Computed values

## YSc2N3 (space group P4/nmm, no. 129), (100) surface, 9.8 Å thick layer
r2SCAN results
E_surf: 2.4 J m-2

## LiSrBi (space group P4/nmm), (100) surface, 7.2 Å film
MVS results
ionization energy: 3.2 eV